* 1T-zirconium(IV) selenide: revPBE (remark: it relaxed far from the starting structure) lattice constant a 3.828 Å, lattice constant c 9.027 Å [experiment: a = 3.79, c = 6.18 Å (CdI2 type)]